First-principles data

CuZn4PS3 (No. 156) by a calculation of effective masses (r2SCAN on HSE06's structure, without spin-orbit coupling) -> average effective mass of the heavier carrier (r2SCAN) 0.28 m_0